SG4 gives a $\mathrm{Lu_{Ba}}$ center in orthorhombic BaO$_{3}$Ti (1/8 substitution) a theoretical widest band gap in the vicinity of the Fermi level of 2.089 eV and a theoretical HOMO-LUMO gap of 0.000 eV. In experiments on undoped BaO3Ti (tetragonal, P4mm), the band gap is 3.3 eV.